## substitutional Mo on Ti sites at the (011) twin boundary in C54 TiSi2, 0.88 solute atoms per nm², with a the shortest axis and c the longest
DFT-PBEsol results
remark: not checked against measurements; the solute's site lies off the boundary plane
segregation energy at the most favourable site relative to the corresponding bulk TiSi2 site, negative if bound: 0.07 eV